[r²SCAN-D4//PBE0-D3(BJ)] gas-phase reaction CH2CCHNH2 → CHCCHNH2 + H (remark: not checked against measurements): molar reaction enthalpy at 298 K = 341.8 kJ mol⁻¹
[HSE06] diamond (carbon), nearest-neighbor Mg_C–Ge_C pair, μ_tot(q = +1) = 1 μB, μ_tot(q = 0) = 0 μB (remark: it has rearranged away from the named sites; such barriers missed their lab check, and real ones can be far lower): activation barrier for capture of a hole at charge 0, Marcus model = 0.17 eV
[rev-vdW-DF2] solid Zn(C12H28NP2Te2)2 (C12H28NP2Te2 has SMILES CC(C)P(=[Te])(N=P([Te-])(C(C)C)C(C)C)C(C)C), molecular crystal in the P21/c structure, primitive cell of 4 formula units: average zinc–tellurium bond length = 2.665 angstrom, minimum intermolecular H–H distance = 2.16 angstrom, min. intermol. C-H dist. = 2.77 angstrom, min. intermol. Te-H dist. = 3.04 angstrom
[HSE06 on r²SCAN geometries] amorphous oxide of In and Ga in the atomic ratio 2:1, In atom (bonded to 6 O at 2.13 to 2.24 Å), defect-free, melt-quenched sample 5 (remark: such values missed their lab check, which had only other elements; a learned potential made the glass): ¹¹⁵In NQCC (C_Q) = -163 MHz
[r2SCAN] Bi at the Σ9 (221)[1-10] symmetric tilt grain boundary in bcc Mo, substituting for Mo 2.7 Å from the boundary plane, one solute atom per 0.89 nm² (remark: this method missed its lab check): impurity segregation energy with respect to the substitutional position in bulk Mo (negative = attractive) = -0.72 eV
[r²SCAN+rVV10] hydroxylated monoclinic HfO2(001) (bridging OH density 7.6 nm⁻²), band of the antisymmetric Hf-O stretch of OH bonded to two Hf (3 modes per cell) at the reacting site before the step O-H* + (O)2HfCl2* → (O)3HfCl* + HCl (earlier: HfCl4 binds at O-H and loses Cl as HCl, then the grafted group loses Cl as HCl to another O-H; one surface proton had also moved), supercell cross-section 1.1 nm² (remark: less sure, as it couples to atoms that were held): relative weight of the specified vibration in the band = 52 %
[rev-vdW-DF2] TS for inward diffusion of F at Ru(0001), the most weakly bound atom of an adsorbed layer of 5.2 F atoms/nm² (3 per cell), with the others left on the surface, between its most stable site on the surface and that 2.15 to 4.3 Å deep (remark: the saddle leads to a state with a displaced host atom; the saddle leads to a state with another adatom moved): lower of the two F vibrational frequencies perpendicular to the path (host atoms fixed) = 427 cm⁻¹, larger of the two fluorine normal-mode frequencies transverse to the reaction path with the host immobilized = 548 cm⁻¹
[HSE06] rutile (titanium dioxide), Mo_Ti, μ_tot(q = +1) = 1 μB, μ_tot(q = 0) = 2 μB (remark: depends on the cell's size): ε(0/+) − E_v = 2.55 eV, donor ionization energy (0/+) = 0.87 eV
[r²SCAN-D4//ωB97X-D3(BJ)] the gas-phase dissociative ionization e⁻ + InMe(NMe2)2 → InMe(NMe2) + NMe2⁺ (rearranged) + 2 e⁻ (remark: not checked against measurements): thermodynamic energy threshold E_thr at 0 K = 8.15 eV
[PBEsol on HSE06 geometries] zinc-blende gallium arsenide, nearest-neighbor Sn_Ga–As_Ga pair, charge 0, spin 1/2, about Cs symmetry, nucleus: As with 2 Ga at 2.45 Å and 1 Sn at 2.57 Å, 3.24 Å from the atom with the most spin (remark: the isotropic part lacks core polarization; in a test radical the isotropic part was over 25% off the all-electron value): isotropic hyperfine coupling to arsenic-75 = 79.4 MHz, ⁷⁵As dipolar hyperfine coupling A_dip (A∥ = A_iso + 2A_dip) = 5.24 MHz
[r2SCAN] tetragonal hafnium silicate (I4_1/amd), vanadium replacing Hf: minimum V–O interatomic distance in charge state -1 = 2.03 angstrom, displacement of V from the lattice site in charge state -1 = 0.18 angstrom, minimum V–O interatomic distance in charge state -2 = 2.12 angstrom, displacement of V from the lattice site in charge state -2 = 0.30 angstrom
[r2SCAN] antimony-doped cubic SrTiO3 (space group Pm-3m), 6.25% Ti-site substitution, 1.0×10²¹ cm⁻³, periodic neutral impurities, r2SCAN lattice of the undoped host (remark: not checked against measurements; forms that distort the whole host were lower): mean linear eigenstrain of the cell = 0.196 %, solute lattice expansion coefficient (linear strain per solute number density) = 1.87 Å³, theoretical lattice-strain contribution to the doping-induced band gap change = -0.013 eV
[PBEsol ΔSCF on r²SCAN+rVV10 geometries] OH-terminated m-ZrO2(-111) (4.5 bridging OH nm⁻²), C atom (in C3H9NOZr; bonded to 2 H, N and C) of the adsorbed product of the step (O)2Zr(NEtMe)2* + H2O → (O)2Zr(NEtMe)(OH)* + HNEtMe (earlier: Zr(NEtMe)4 binds at O-H and loses NEtMe as HNEtMe, then the grafted group loses NEtMe as HNEtMe to another O-H), adsorption density 0.75 nm⁻² (remark: not checked against measurements; the product may have lower forms): C 1s CLS relative to the free Zr(NEtMe)4 molecule, C bound to 2 H, N and C = -0.47 eV
[HSE06 on r²SCAN geometries] amorphous InGaZnO4 (cooled at 3 K/ps), Ga atom (bonded to 4 O at 1.80 to 1.88 Å), defect-free, quenched sample 6 (remark: such values missed their lab check; a learned potential made the glass): ⁷¹Ga C_Q = 18.8 MHz
[G0W0@ωB97X-D3(BJ)//ωB97X-D3(BJ)] gaseous RuCpEt(CO)2, name: dicarbonyl(cyclopentadienyl)(ethyl)ruthenium (remark: not checked against measurements): binding energy of the occupied level numbered 19 from the HOMO, degenerate sets counted once = 19.5 eV, binding energy of the occupied level numbered 20 from the HOMO, degenerate sets counted once = 23.2 eV, binding energy of the occupied level numbered 21 from the HOMO, degenerate sets counted once = 27.5 eV, binding energy of the occupied level numbered 22 from the HOMO, degenerate sets counted once = 34.1 eV
[HSE06+D3(BJ)] interstitial O near the interface of amorphous HfO2 on monolayer MoS2, 5.5 Å into the amorphous HfO2 from interface 1, bonded to 1 Hf + 1 O at charge +1, bonded to 3 Hf at charge -2, Fermi level at the VBM of monolayer MoS2, against O2 molecules (remark: one site in one model; not checked against measurements): ΔH_f (q = +1) = 0.97 eV, ΔH_f (q = 0) = 0.93 eV
[optB88-vdW on rev-vdW-DF2 geometries] unmodified nickel (111), ordered monolayer of the carboxylic acid C7HF5O2 (R-COOH → RCOO* + ½ H2, R = pentafluorophenyl) (remark: this kind of calculation missed its lab check): molecular areal density of lowest energy per molecule (candidates 2.75, 3.21 and 3.85) = 3.85 molecules/nm²
[r2SCAN] amorphous oxide of Ga and Zn in the atomic ratio 2:1, O atom (bonded to 2 Ga and 1 Zn; 3.96 Å from the defect) at interstitial H (charge +1; as a hydroxyl; nearest metals Ga at 2.3 Å, Zn at 2.5 Å, Zn at 2.5 Å, Ga at 2.9 Å and Ga at 3.1 Å) (remark: not checked against measurements; a learned potential made the glass; without the cell's charged background, about 0.2 eV higher per unit of positive charge; with the core hole its sign may differ): initial-state contribution to the O 1s binding energy shift from the average over O atoms in the defect-free film = -0.16 eV, initial-state contribution to the O 1s binding energy shift, referenced to the same atom with no defect present = 0.20 eV
[HSE06 on r²SCAN+rVV10 geometries] 2H-MoS2 (P63/mmc) with a substitutional Os_Mo density of 7.7×10²⁰ cm⁻³ (4.17% of the Mo sublattice), bulk, supercell with neutral dopants, fixed undoped r2SCAN+rVV10 lattice, Wyckoff site symmetry mm2, spin-orbit coupling omitted (remark: not checked against measurements): theoretical E_g (undoped host) = 1.489 eV, energy separation of filled and empty bands in the doped crystal at the calculated k-points = 0.969 eV
[r2SCAN] Au at the Ru/TiN coincidence phase boundary, (0001) plane of Ru against the Ti-terminated (111) plane of TiN, Γ = 1/1.01 atoms/nm², 16:13 interface supercell, twisted by 13.9°, TiN lattice strained 0.3% and 0.3% (remark: not checked against measurements; an idealized interface, with no sites tried inside the TiN; the conductor would break within itself first): ΔE_seg^s, bulk Ru substitutional site → TiN fracture surface (negative if segregation is favored) = -2.22 eV
[RPBE ΔSCF on r²SCAN+rVV10 geometries] bare TiN(100), surface Ti atom (bonded to 5 N, and to O of the adsorbate; level with the adsorbate-free surface's top heavy atom; one of 2 alike) beside reacted BuPO3H2 (split into C4H10O3P (on Ti) and H (on Ti)), coverage 0.56 per nm² (remark: its lab check passed, but had no case like this; its calibration, in a metal, may not carry over; other products may be lower): BE(Ti 2p3/2) relative to the Fermi edge with single-line experimental calibration = 455.22 eV
[r²SCAN with half a core hole] a-InGaZnO (In:Ga:Zn = 4:1:1), hydroxyl's O at interstitial H (charge +1) (remark: such values missed their lab check; a learned potential made the glass; some sites aren't minima in HSE06; some sites include a lasting rearrangement of the glass): O K-edge XAS onset energy averaged over 30 sites (at a cross section of 0.25 Mb, broadened by 1 eV, aligned to the experimental ZnO peak) = 533.28 eV, minimum O K-edge absorption onset over 30 sites (cross-section threshold 0.25 Mb, 1 eV broadening, calibrated to the measured ZnO peak) = 532.54 eV, highest site-resolved O K-edge NEXAFS onset (30 sites, threshold of 0.25 Mb, spectra broadened by 1 eV and calibrated to the experimental peak of ZnO) = 534.29 eV, 1σ spread in the O K-edge onset energy across 30 sites = 0.42 eV, onset energy E_onset of the O K absorption edge at 0.25 Mb (average of the 4 sites with a first coordination shell of 2 In, 1 eV broadening, calibrated against the measured ZnO peak) = 533.01 eV, mean O K-edge absorption threshold energy over the 4 sites coordinated to 2 In and 1 Ga (defined at 0.25 Mb, 1 eV broadening, energy axis calibrated on the measured ZnO peak) = 533.45 eV
[r2SCAN] cubic Sc2O3 (Ia-3), Al on Sc's site next to interstitial H, charge +1, on the Sc site with 6 O at 2.12 Å: Bader partial charge q on one oxygen atom lying 3.7 Å from the defect center = -1.38 e, Bader partial charge q on one oxygen atom lying 3.8 Å from the defect center = -1.38 e, Bader partial charge q on one scandium atom lying 3.9 Å from the defect center = 2.08 e, Bader partial charge q on one scandium atom lying 4.0 Å from the defect center = 2.07 e, Bader partial charge q on one oxygen atom lying 4.3 Å from the defect center = -1.37 e, Bader partial charge q on one oxygen atom lying 4.7 Å from the defect center = -1.37 e
[HSE06] B1 lead selenide, As_Se, Δμ_i = 0 for all elements, relative to the elemental phases (remark: not checked against measurements): midgap formation energy = 1.34 eV, preferred defect charge q with the electron chemical potential at mid-gap = -1 e, energy of formation for net charge -1 with the electron chemical potential at the VBM = 1.70 eV